DFT results

| formula | space group | system | functional | remark | result |
|---|---|---|---|---|---|
| AgInSe2 | R-3m | Sc substituting for In, 1 in 7 | HSE06 | - | density of states within about 0.4 eV of the Fermi energy 0.088 states/eV per atom |
| tetragonal CuHf₂Bi₃ | P-4m2 | neutral bismuth vacancy (V_Bi) (5-fold site), 24-site supercell | r²SCAN+SOC | - | density of states within about 0.4 eV of the Fermi energy 0.499 states/eV per atom |
| orthorhombic Rh₃CuAl₄ | Pmmm | neutral antisite aluminum on the rhodium sublattice (Al_Rh) (site 1 of 2), 32-site supercell | BEEF-vdW | - | density of states within about 0.4 eV of the Fermi energy 0.373 states/eV per atom |
| SrCa3Zn8 | Cm | neutral N interstitial, 36-atom cell | r²SCAN+SOC | - | density of states within about 0.4 eV of the Fermi energy 0.458 states/eV per atom |
| tetragonal MnAgAl₂ | P4/mmm | neutral antisite manganese on the silver sublattice (Mn_Ag), 32-site supercell | vdW-DF2 | - | density of states within about 0.4 eV of the Fermi energy 0.490 states/eV per atom; spin polarisation near the Fermi level -24.02 %; total magnetization of the cell 18.11 μB; maximum local spin moment 2.192 μB |
| cubic VMnCoSi | F-43m | - | r2SCAN | doubtful | density of states within about 0.4 eV of the Fermi energy 0.479 states/eV per atom; spin polarisation near the Fermi level 95.78 %; maximum local spin moment 1.036 μB |
| hexagonal Mg₃CuAl₃Ge₂ | P-62m | - | HSE12s | - | density of states within about 0.4 eV of the Fermi energy 0.241 states/eV per atom |
| monoclinic CoNiAgSb₄ | C2/m | - | MVS | - | density of states within about 0.4 eV of the Fermi energy 0.492 states/eV per atom |